| Formula | Symmetry | Case | Functional | Result |
|---|---|---|---|---|
| Li$_2$PaTi$_2$S$_6$ | C2/m, No. 12 | - | r²SCAN | states at the Fermi level 0.20 per eV per atom |
| YIr2 | P63/mmc | 193Ir Mössbauer spectrum | r²SCAN | mean isomer shift against Ir metal 1.07 mm/s |